DFT results

HSE06 run on tetragonal Al1 Ti4 (space group I4/m, No. 87) finished: DOS within ~0.2 eV of EF = 0.872 states/eV per atom